First-principles data

Formula & System & Functional & Remark & Result \\
\hline
interstitial H near the Si$_2$N$_2$O/Si(001) interface & 4.5 Å into the amorphous Si2N2O from interface 2, bonded to 1 N at charge +1, bonded to 2 Si at charge -1 & HISS & one site in one model; a metastable level in HSE06; the same calculation in HSE06 missed its lab check & thermodynamic charge-state transition energy (0/-1) from the top of the silicon valence band 0.12 eV \\
Si dangling bond (backed by two Si and one O) near the interface of SiO2 on Si(001) (model 3) & 0.8 Å into the Si from interface 2 & HSE06 hybrid DFT & one site in one model; this method failed its lab check & thermodynamic charge-state transition energy (+1/0) from the top of the silicon valence band 0.55 eV \\
V_O near the interfaces of a HfO$_2$/SiO$_2$ bilayer on Si(110) & 2.9 Å into the amorphous HfO2 from interface 2, the first interface of SiO2 with HfO2, at a site bonded to 4 Hf & TASK & one site in one model; a metastable level in HSE06; the glass itself may hold the carrier; a nearby site is lower; a lower state of another sort isn't counted; the same calculation in HSE06 missed its lab check & thermodynamic charge-state transition energy (+1/0) from the top of the silicon valence band 0.97 eV \\
Si dangling bond (backed by two Si and one O) with Sb in place of the Si near the interface of HfO2 on Si(001) & 0.5 Å into the Si from interface 1, the upper (001) face of Si against HfO2 & HSE06 hybrid DFT & one site in one model; one charge is only metastable; this method missed its lab check & thermodynamic charge-state transition energy (0/-1) from the top of the silicon valence band 1.21 eV; thermodynamic charge-state transition energy (0/-2) from the top of the silicon valence band 1.17 eV \\
V_O near the interfaces of a Hf$_{0.5}$Zr$_{0.5}$O$_2$/SiO$_2$ bilayer on Si(001) & 1.8 Å into the amorphous Hf0.5Zr0.5O2 from interface 3, the second interface of SiO2 with Hf0.5Zr0.5O2, at a site bonded to 1 Hf + 1 Si & HISS & one site in one model; one charge is only metastable; not converged with the cell's size; a lower structure may be missing; the same calculation in HSE06 missed its lab check & thermodynamic charge-state transition energy (+2/0) from the top of the silicon valence band -0.37 eV \\
oxygen vacancy with added fluorine near the interface between Si$_4$O$_5$N$_2$ and (001) silicon & 0.3 Å into the amorphous Si4O5N2 from interface 1 & r2SCAN meta-GGA & one site in one model; its depth differs with its charge; the same calculation in HSE06 missed its lab check & thermodynamic charge-state transition energy (+1/0) from the top of the silicon valence band 0.11 eV \\
an N vacancy with added O near the interface of Si3N4 on Si(001) & 0.1 Å into the Si from interface 1 & r2SCAN meta-GGA & one site in one model; one charge is only metastable; the same calculation in HSE06 missed its lab check & thermodynamic charge-state transition energy (0/-1) from the top of the silicon valence band 0.94 eV \\